Simulation summary

ordered Sc$_2$Hf$_{1.5}$Zr$_{1.5}$Co$_2$ (P-1); HSE (remark: doubtful: it includes the strain energy of another functional's geometry); ΔH$_{mix}$ relative to Sc$_2$Zr$_3$Co$_2$ (C2/m) and Sc$_2$Hf$_3$Co$_2$ (C2/m): -0.221 meV/atom